Calculated properties

When Sr2Pt (R-3m, #166) is calculated with PBEsol, the energy of formation is -0.6 eV/atom.
When K2SnSe3 (P2_1/c, #14) is calculated with r²SCAN+rVV10, the energy of formation is -1.0 eV/atom.
When Tl4CaBr6 (C2/m, #12) is calculated with r²SCAN+rVV10, the energy of formation is -1.3 eV/atom.
We ran r2SCAN on Rh2InSn2 (P-3m1, #164) and found that its energy of formation is -0.5 eV/atom.
When KNiHg8 (Fm-3m, #225) is calculated with r2SCAN, the energy of formation is 0.0 eV/atom.
When KGaGe (P4/nmm, #129) is calculated with r2SCAN, the energy of formation is -0.2 eV/atom.
When monoclinic CuF2 (P2_1/c, #14) is calculated with r2SCAN, the energy of formation is -1.8 eV/atom. In experiments on it, the formation enthalpy is -128.8 kcal/mol (single crystal, 298.15 K, fluorine combustion calorimetry).
We ran r2SCAN on Dy2Sc3S6 (C2/m, #12) and found that its energy of formation is -2.3 eV/atom.
We ran r2SCAN on KCl (P63/mmc) and found that its energy of formation is -2.2 eV/atom. Experiment gives KCl (Fm-3m) a formation enthalpy of -437 kJ/mol (298 K).
We ran r2SCAN on NaTiON (Pbcm, #57) and found that its energy of formation is -2.1 eV/atom.
When BaSn3Sb2 (P-3m1, #164) is calculated with r²SCAN+rVV10, the energy of formation is -0.3 eV/atom.
When Na2TlInTe4 (I-42m, #121) is calculated with r²SCAN+rVV10, the energy of formation is -0.6 eV/atom.